Calculated properties

Au on Si's site next to Te on Si's site in diamond cubic Si in Fd-3m (charge 0, spin 1/2, about Cs symmetry, nucleus: Si with 4 Si at 2.36 to 2.37 Å, 5.9 Å from the atom with the most spin, mean of 2 alike) was studied in PBEsol on HSE06 geometries (remark: the isotropic part lacks core polarization), where its ²⁹Si a_iso equals -29.4 MHz and its axial spin-dipolar term b of the ²⁹Si A-tensor (A∥ = a_iso + 2b) equals -4.00 MHz. Pt_Si in 4H-SiC (4H polytype, charge +1, spin 1/2, on the hexagonal site of Si, about Cs symmetry, nucleus: Si with 4 C at 1.87 to 1.90 Å, 3.14 Å from the atom with the most spin) was studied in DD-PBE0 on HSE06 geometries (remark: the isotropic part lacks core polarization), where its ²⁹Si a_iso equals -20.6 MHz and its axial spin-dipolar term b of the ²⁹Si A-tensor (A∥ = a_iso + 2b) equals -1.54 MHz.